DFT results

* low-density non-crystalline InGaZnO4 (mass density 4.75 g/cm³), O atom (bonded to 1 In and 2 Ga; 2.63 Å from the defect) at an O vacancy (charge 0; the missing O was bonded to 1 In, 2 Ga and 1 Zn; nearest metals Ga at 1.6 Å, In at 2.1 Å, Ga at 2.2 Å, Zn at 2.5 Å and Ga at 2.9 Å): r2SCAN meta-GGA (remark: not checked against measurements; a learned potential made the glass; with the core hole its sign may differ) O 1s binding energy shift without final-state effects, relative to the O average in the defect-free film 0.23 eV, initial-state chemical shift of the O 1s XPS binding energy from the same atom's defect-free value 0.35 eV
* interstitial Cl in amorphous In-Ga-Zn-O with an In:Ga:Zn atomic ratio of 2:2:1, at a site where it rests at charge -1 as a chloride ion, with Cl bonded to In at 2.42 Å, In at 2.58 Å, Zn at 2.62 Å, In at 2.64 Å, Fermi level at the conduction band minimum, against ½Cl2: r2SCAN meta-GGA (remark: a learned potential made the glass; not checked against measurements; one site in one model) defect formation energy E^f[X^q] for q = -1 0.29 eV
* gaseous TaF4(NCO), name: tetrafluoro(isocyanato)tantalum: ωB97M-V//ωB97X-D3(BJ) Ta 5d AO contribution to the excess-electron MO (optimized anion) 62 %, Ta 6s AO contribution to the excess-electron MO (optimized anion) 13 %, F 2p AO contribution to the excess-electron MO (optimized anion) 10 %, proportion of the added electron's orbital lying outside the occupied shells of the free atoms at the optimized anion geometry 5 %, RMS radius of the excess-electron orbital in the relaxed anion 1.7 angstrom
* N adatom on Cu(111): transition-state theory on RPBE with r²SCAN+rVV10's prefactor (remark: the same calculation in r2SCAN+rVV10 missed its lab check on barriers) single-path hopping rate in the most favourable direction at 25 °C 2.4e+08 s⁻¹, single-path hopping rate in the most favourable direction at 100 °C 2.1e+09 s⁻¹, single-path hopping rate in the most favourable direction at 250 °C 2.4e+10 s⁻¹, single-path hopping rate in the most favourable direction at 400 °C 9.6e+10 s⁻¹
* amorphous Al2O3 with 7.2 F per nm², reaction Al(acac)2* + F* → Al vacancy + AlF(acac)2(g) at a top Al atom (originally bonded to 2 O and 2 F), 1.11 nm² cell: r²SCAN+rVV10 (remark: not checked against measurements; crowded by its periodic images; one patch of a glass that a learned potential made; the surface is metastable, as it has a lower form) E_des(etch product) 3.03 eV
* reaction SiHF2(SiH3) + H2O → SiF2(OH)(SiH3) + H2 in aqueous solution, 1 molar in pure water, molecules treated as undissociated, explicit solvent omitted: DLPNO-CCSD(T)/CBS//B3LYP-D4 plus ωB97M-V/SMD solvation (remark: checked against only a few measurements) ΔG_rxn at 25 °C -96.3 kJ mol⁻¹
* the bcc W(110) / one sheet of h-BN / bcc W(110) junction, listed from the bottom up, matched at 7:9:7 surface cells, strained by up to 1.6%, each crystal's close-packed rows turned from the last one's by 6° then 6°, taking the sheet's zigzag rows: r²SCAN + Landauer transport (remark: this method missed its lab check on sharp joins of pure metals; an idealized interface; a layer is distorted or partly rebuilt) areal resistance 7.45 fΩ m², electron reflection coefficient R (mean) 86.0 %, Landauer–Büttiker conductance per unit area 0.1155 ×10¹⁵ S/m²
* amorphous In-Ga-Zn oxide (In:Ga:Zn = 5:1:6), O atom (bonded to 3 In; to 3 In and 1 Zn without the defect; 2.25 Å from the defect) at an O vacancy (charge +2; the missing O was bonded to 4 In; nearest metals In at 1.7 Å, In at 2.1 Å, In at 2.3 Å, In at 2.5 Å and Zn at 3.2 Å): HSE06 on r²SCAN geometries (remark: such values missed their lab check; a learned potential made the glass; includes a lasting rearrangement of the glass) NQCC C_Q for ¹⁷O 4.92 MHz